{"formula": "MnHfGe", "sg": "P-62m, hexagonal", "xc": "r2SCAN, from the optical spectrum", "plasma frequency of the conduction electrons [eV]": 2.36}
{"formula": "Tb7Cu3Te12", "sg": "P1", "xc": "r2SCAN meta-GGA", "theoretical density [g/cm3]": 6.83, "energy relative to competing phases [meV per atom]": 15}
{"formula": "SnGa4Sb2Se", "sg": "I-42m, tetragonal", "xc": "phonons at Γ and the response to a field (r2SCAN+rVV10)", "total (electronic + ionic) dielectric constant passed to AMSET": 18.1, "effective polar-mode energy E_po [meV]": 24}
{"formula": "(11-20) GaCu2Y3 surface", "sg": "P-3m1, trigonal", "xc": "r2SCAN meta-GGA", "workfunction [eV]": 3.47}
{"formula": "MgCu4In", "sg": "F-43m", "case": "(311) surface", "xc": "r2SCAN meta-GGA", "surface energy σ [J m⁻²]": 1.38}
{"formula": "Bi2CaTe4", "sg": "R-3m, rhombohedral", "xc": "rev-vdW-DF2", "theoretical density [g/cm3]": 6.70, "energy relative to competing phases [meV per atom]": 24}
{"formula": "AlTa8", "sg": "I4/mmm, tetragonal", "xc": "r2SCAN+D4", "theoretical density [g/cm3]": 15.33, "energy relative to competing phases [meV per atom]": 57, "DOS at E_F [per eV per atom]": 0.98}
{"formula": "CrO2 (chromium(IV) oxide)", "sg": "Pnma, orthorhombic", "xc": "Boltzmann equation in r2SCAN+U", "relative contribution of phonon coherences to the lattice thermal conductivity at 300 K (BTE, r2SCAN+U) [%]": 0.97, "mode-averaged phonon linewidth normalized by frequency at 300 K in r2SCAN with a Hubbard U correction [%]": 0.9}
{"formula": "Cu2ZnSiSe2S2", "sg": "C2", "xc": "r2SCAN meta-GGA", "mean atomic volume [A^3/atom]": 19.5}
{"formula": "Ta7LuO19", "sg": "P-6c2, hexagonal", "xc": "r2SCANh", "E_form [eV atom⁻¹]": -3.20}
{"formula": "Mn2Fe3Al4", "sg": "I4/mmm", "xc": "r2SCAN meta-GGA", "theoretical density [g/cm3]": 5.48, "energy relative to competing phases [meV per atom]": 55, "cohesive energy [eV atom⁻¹]": 4.09, "DOS at E_F [per eV per atom]": 0.55}
{"formula": "IrSb6O12", "sg": "R-3, rhombohedral", "xc": "r2SCAN meta-GGA", "magnetic moment [μ_B/atom]": 0.00}